Formula & Symmetry & Case & Method & Calculated energy gap [eV] & measured \\
\hline
GeO & P4/nmm & at 1 GPa & r2SCAN+rVV10 & 0.90 & - \\
orthorhombic NaLiMg2F6 & Amm2, #38 & (100)-plane biaxial strain: +1% & WC & 7.01 & - \\
RbInZr2O6 & I-42m & at 6 GPa & LDA & 2.11 & - \\
trigonal Ga8Se5S3 & P3m1, #156 & (0001)-plane biaxial strain: -1% & HSE06@PBE & 2.11 & - \\
GdZnTl & P63/mmc & +1.6% biaxial strain in the (0001) plane & PBE & 0.00 & - \\
tetragonal tungsten trioxide & P4/nmm, #129 & (110)-plane biaxial strain: -1.5% & PBE & 0.61 & unstrained WO3 (phase not stated): band gap = 2.8 eV (orthorhombic) \\
rhombohedral Mg2ZrTiS6 & R3, #146 & - & GW (G₀W₀@PBE) & 2.11 & - \\
δ-titanium nitride & - & [001] axis strained uniaxially by -2% & r2SCAN+D3(BJ)-ATM & 0.00 & unstrained TiN (rock-salt (B1), Fm-3m): band gap = 0 eV (a metal, no gap) \\